First-principles data

| Crystal | Case | Functional | d(N–N) [Å] | N–C bond length [Å] | r(N_ads–Ti_surf) [Å] | Vertical offset Δz from the highest non-H atom of the pre-adsorption surface [Å] |
|---|---|---|---|---|---|---|
| bare TiN(100) | N atom (bonded to N and C, and to Ti of the surface) of intact adsorbed benzotriazole, coverage 0.86 per nm² | r2SCAN+rVV10 | 1.34 | 1.36 | 2.21 | 2.0 |